First-principles data

hydroxylated wurtzite ZnO(0001), with 5.6 bridging OH per nm², MoCl5 adsorbed, 1.08 nm² cell, gas at 10 Pa by transition-state theory on ωB97M-V//r²SCAN+rVV10 (remark: not checked against measurements; includes a rearrangement of the surface; the polar slab has an unscreened field) -> log10 of the equilibrium fractional coverage by the intact molecule at 250 °C, ignoring reactions 0.0
amorphous HfO₂ carrying chemisorbed O-Co(C₅H₅)* (from CoCp2 + O-H*, CpH eliminated), 6.7 OH per nm², H2 adsorbed, 1.19 nm² periodic slab, gas held at 10 Pa by transition-state theory on rev-vdW-DF2//r²SCAN+rVV10 (remark: not checked against measurements; one patch of a glass that a learned potential made; the precursor's own reaction is doubtful; the reference surface relaxed to a lower form) -> log10 of the equilibrium fractional coverage by the intact molecule at 250 °C, ignoring reactions -7.5
clean TiN(100) surface, trihydrido(trimethylamine)aluminium adsorbed on a full inhibitor layer of aniline (bound by aniline → C6H6N* + ½ H2; 4.5 per nm²), 1.78 nm² of surface per supercell by optB88-vdW//r²SCAN+rVV10 (remark: not checked against measurements; its electronic state is in doubt) -> ΔE_ads for the molecularly adsorbed state (negative = stable) -0.45 eV
β-Si3N4(0001) with 6.0 Cl and 6.0 NH per nm², reaction Ru(tmm)(CO)3 → Ru(tmm)(CO)2* + CO (Ru(tmm)(CO)3 = tricarbonyl(trimethylenemethane)ruthenium), 1.50 nm² cell, gas at 10 Pa by transition-state theory on rev-vdW-DF2//r²SCAN+rVV10 (remark: this method missed its lab check on sticking probabilities) -> Arrhenius activation energy of the surface reaction starting from the adsorbed state at 250 °C 1.82 eV, common logarithm of the forward reaction rate coefficient (per second, from the adsorbed state) at 250 °C -3.8, log10 of the reverse rate constant in s⁻¹ at 250 °C 10.0, base-10 logarithm of the reactive sticking coefficient, 250 °C -18.6
bare W(110), reaction [C6H6N]* + WF6 → F* + [C6H6N]WF5* at a full inhibitor layer of aniline (bound by aniline → C6H6N* + ½ H2; 2.7 per nm²), 1.48 nm² cell, gas at 10 Pa by transition-state theory on optB88-vdW//r²SCAN+rVV10 (remark: not checked against measurements; from a constrained structure, not a true saddle; the adsorbed precursor is ionized, so this holds only at about one per cell; with estimated vibrations) -> Arrhenius activation energy of the surface reaction starting from the adsorbed state at 400 °C 1.25 eV, common logarithm of the forward reaction rate coefficient (per second, from the adsorbed state) at 400 °C 2.8, log10 of forward reaction events per site per second at 400 °C, disregarding the reverse reaction -0.6
clean ruthenium (0001) surface, reaction [C6H5S]* + Ru(EtCp)2 → EtCp* + [C6H5S]Ru(EtCp)* (Ru(EtCp)2 = bis(ethylcyclopentadienyl)ruthenium) at a full inhibitor layer of benzenethiol (bound by PhSH → C6H5S* + ½ H2; 1.9 per nm²), 1.57 nm² of surface per supercell by optB88-vdW//r²SCAN+rVV10 (remark: not checked against measurements; from a constrained structure, not a true saddle) -> ΔE‡ relative to the separated reactants 2.88 eV, barrier height measured from the adsorbed state 3.80 eV
a-MoO₃ with 4.1 OH/nm² (Mo native oxide model), reaction Ru(tmm)(CO)3 → Ru(tmm)(CO)2* + CO (Ru(tmm)(CO)3 = tricarbonyl(trimethylenemethane)ruthenium) at a full inhibitor layer of butylphosphonic acid (bound by BuPO3H2 + OH* → PC4H10O3* + H2O; 3.4 per nm²), less one molecule per cell,, 1.46 nm² of surface per supercell by HSE06-D3(BJ)//r²SCAN+rVV10 (remark: not checked against measurements; a structure isn't fully relaxed; from a constrained structure, not a true saddle; one patch of a glass that a learned potential made; the reference layer relaxed to a lower form) -> ΔE‡ relative to the separated reactants 1.89 eV, barrier height measured from the adsorbed state 2.49 eV, ΔETS = ETS(with inhibitor) − ETS(without inhibitor), best site on each surface 0.86 eV
a-Al₂O₃ (F coverage: 7.2 nm⁻²), tetrakis(tert-butoxo)hafnium adsorbed, 2.22 nm² periodic slab, gas held at 10 Pa by transition-state theory on rev-vdW-DF2//r²SCAN+rVV10 (remark: not checked against measurements; includes a rearrangement of the surface; one patch of a glass that a learned potential made; the slab has a lower form) -> log10 of the equilibrium fractional coverage by the intact molecule at 250 °C, ignoring reactions -0.1